crystal	space group	theory	result
RbMgH2F	P4/mmm	r2SCAN	lowest optical phonon frequency at Γ (imaginary shown as negative) 165.0 cm-1
Na2ThPbSeS3	Pm	PBEsol	lowest optical phonon frequency at Γ (imaginary shown as negative) 42.56 cm-1; average ε∞ 6.428; direction-averaged n(0) 2.535
ZrVNiSi3	Amm2	MACE-MPA-0 (machine-learned potential)	lowest optical phonon frequency at Γ (imaginary shown as negative) 120.5 cm-1
SrPdTe	F-43m	PET-OMat-S (machine-learned potential)	lowest optical phonon frequency at Γ (imaginary shown as negative) 63.64 cm-1